DFT results

| Crystal | Case | Functional | Remark | Result |
|---|---|---|---|---|
| bare Cu(111) surface | reaction HfCl4 → HfCl3* + Cl* at a full inhibitor layer of butanethiol (bound by BuSH → C4H9S* + ½ H2; 6.1 per nm²), A = 1.48 nm², P = 10 Pa | transition-state theory on rev-vdW-DF2//r2SCAN+rVV10 | not checked against measurements; a higher saddle may lie on the way; an inhibitor lifts off the surface, over an unknown barrier; includes a rearrangement of the surface; the inhibitors move aside, over an unknown barrier; with estimated vibrations | Arrhenius activation energy of the reaction from the adsorbed state (250 °C) 2.27 eV; log10 of the rate constant of the reaction from the adsorbed state in s⁻¹ (250 °C) -9.1; log10 of the reaction probability per collision (250 °C) -23.9 |
| amorphous SiO<sub>2</sub> surface bearing 4.1 OH groups per nm² | reaction O-H* + HfCl4 → O-HfCl3* + HCl at a full inhibitor layer of tris(dimethylamino)(methyl)silane (bound by SiMe(NMe2)3 + H* → SiC5H15N2* + C2H7N; 1.4 per nm²), A = 1.45 nm², P = 10 Pa | transition-state theory on optB88-vdW//r2SCAN+rVV10 | not checked against measurements; one patch of a glass that a learned potential made; the slab has a lower form; with estimated vibrations | Arrhenius activation energy of the reaction from the adsorbed state (250 °C) 0.70 eV; log10 of the rate constant of the reaction from the adsorbed state in s⁻¹ (250 °C) 6.4; log10 of the reaction probability per collision (250 °C) -2.8 |
| bare Ru(0001) | reaction RuCpEt(CO)2 → C9H9O2Ru* + H* (by C-H scission; RuCpEt(CO)2 = dicarbonyl(cyclopentadienyl)(ethyl)ruthenium) at a full inhibitor layer of butanethiol (bound by BuSH → C4H9S* + ½ H2; 5.7 per nm²), 1.57 nm² cell, gas at 10 Pa | transition-state theory on rev-vdW-DF2//r2SCAN+rVV10 | not checked against measurements; from a constrained structure, not a true saddle; the inhibitors move aside, over an unknown barrier; with estimated vibrations | Arrhenius activation energy of the reaction from the adsorbed state (250 °C) 5.30 eV; log10 of the rate constant of the reaction from the adsorbed state in s⁻¹ (250 °C) -40.0; log10 of the reaction probability per collision (250 °C) -56.2 |
| amorphous Si<sub>3</sub>N<sub>4</sub> with surface densities of 4.3 NH<sub>2</sub> and 4.3 NH per nm² | reaction N-H* + MoO2Cl2 → N-MoO2Cl* + HCl at a full inhibitor layer of acetic acid (bound by AcOH + NH2* → C2H3O2* + NH3; 4.3 per nm²), less one molecule per cell,, A = 1.16 nm², P = 10 Pa | transition-state theory on r2SCAN+rVV10 | not checked against measurements; its edge-sharing tetrahedra may be unusually reactive; one patch of a glass that a learned potential made; the slab has a lower form; with estimated vibrations | Arrhenius activation energy of the reaction from the adsorbed state (400 °C) 1.16 eV; log10 of the prefactor of the reaction from the adsorbed state in s⁻¹ (400 °C) 13.2; log10 of the rate constant of the reaction from the adsorbed state in s⁻¹ (400 °C) 4.5; log10 of the reverse rate constant in s⁻¹ (400 °C) 10.3; Arrhenius activation energy of desorption of the gaseous product (400 °C) 0.40 eV; log10 of the prefactor of desorption of the gaseous product in s⁻¹ (400 °C) 15.4 |
| amorphous HfO2 with 6.7 OH per nm² | reaction [C5H7O2]* + HfCp(NMe2)3 → NMe2* + [C5H7O2]Hf(C5H5)(NMe2)2* (HfCp(NMe2)3 = (cyclopentadienyl)tris(dimethylamido)hafnium) at a full inhibitor layer of acetylacetone (enol) (bound by Hacac + OH* → C5H7O2* + H2O; 3.3 per nm²), 1.19 nm² cell, gas at 10 Pa | transition-state theory on HSE06-D3(BJ)//r2SCAN+rVV10 | not checked against measurements; a higher saddle may lie on the way; from a constrained structure, not a true saddle; one patch of a glass that a learned potential made; with estimated vibrations | Arrhenius activation energy of the reaction from the adsorbed state (250 °C) 2.33 eV; log10 of the rate constant of the reaction from the adsorbed state in s⁻¹ (250 °C) -14.4; log10 of the reverse rate constant in s⁻¹ (250 °C) 1.8; log10 of the forward rate per site in s⁻¹, ignoring the reverse reaction (250 °C) -23.0 |
| amorphous Al<sub>2</sub>O<sub>3</sub> surface bearing 7.2 OH groups per nm² | reaction O-H* + APTES → O-Si(OEt)2(C3H8N)* + EtOH (APTES = (3-aminopropyl)triethoxysilane), A = 1.11 nm², P = 10 Pa | transition-state theory on HSE06-D3(BJ)//r2SCAN+rVV10 | r2SCAN+rVV10 missed its lab check on sticking probabilities; crowded by its periodic images; one patch of a glass that a learned potential made; the slab has a lower form | Arrhenius activation energy of the reaction from the adsorbed state (250 °C) 1.18 eV; log10 of the rate constant of the reaction from the adsorbed state in s⁻¹ (250 °C) 0.6; log10 of the reverse rate constant in s⁻¹ (250 °C) -4.1; log10 of the reaction probability per collision (250 °C) -0.1 |
| bare Mo(110) surface | reaction Ru(tmm)(CO)3 → Ru(tmm)(CO)2* + CO* (Ru(tmm)(CO)3 = tricarbonyl(trimethylenemethane)ruthenium) at a full inhibitor layer of aniline (bound by aniline → C6H6N* + ½ H2; 2.6 per nm²), A = 1.54 nm², P = 10 Pa | transition-state theory on rev-vdW-DF2//r2SCAN+rVV10 | not checked against measurements; from a constrained structure, not a true saddle; the inhibitors move aside, over an unknown barrier; the top may be a constrained point on the way into the layer; with estimated vibrations | Arrhenius activation energy of the reaction from the adsorbed state (250 °C) 1.08 eV; log10 of the rate constant of the reaction from the adsorbed state in s⁻¹ (250 °C) 0.4; log10 of the reverse rate constant in s⁻¹ (250 °C) 4.5; log10 of the forward rate per site in s⁻¹, ignoring the reverse reaction (250 °C) -9.9 |
| bare W(110) surface | reaction Mo(CO)6 → Mo(CO)5* + CO* at a full inhibitor layer of trichloro(propyl)silane (bound by Si(nPr)Cl3 → SiC3H7* + 3 Cl*; 1.3 per nm²), A = 1.48 nm², P = 10 Pa | transition-state theory on rev-vdW-DF2//r2SCAN+rVV10 | not checked against measurements; an unconfirmed saddle; the inhibitors move aside, over an unknown barrier; with estimated vibrations | Arrhenius activation energy of the reaction from the adsorbed state (250 °C) 0.42 eV; log10 of the rate constant of the reaction from the adsorbed state in s⁻¹ (250 °C) 9.0; log10 of the reverse rate constant in s⁻¹ (250 °C) 7.5; log10 of the forward rate per site in s⁻¹, ignoring the reverse reaction (250 °C) 4.2 |
| clean TiN(100) surface | reaction MoCl5 → MoCl4* + Cl* at a full inhibitor layer of hexanethiol (bound by HexSH → C6H13S* + ½ H2; 5.6 per nm²), less one molecule per cell,, A = 1.78 nm², P = 10 Pa | transition-state theory on r2SCAN+rVV10 | not checked against measurements; from a constrained structure, not a true saddle; the adsorbed precursor is ionized, so this holds only at about one per cell; the inhibitors move aside, over an unknown barrier; the top may be a constrained point on the way into the layer; with estimated vibrations | Arrhenius activation energy of the reaction from the adsorbed state (400 °C) 0.36 eV; log10 of the prefactor of the reaction from the adsorbed state in s⁻¹ (400 °C) 12.2; log10 of the rate constant of the reaction from the adsorbed state in s⁻¹ (400 °C) 9.5 |